B6Ba6O18SrZr (space group R-3), potassium dopant on a barium site / r2SCAN with HSE06 band edges (remark: further charges may be stable) / trap level Et − Ev (0/-) 1.43 eV / trap depth Ec − Et (0/-) 4.44 eV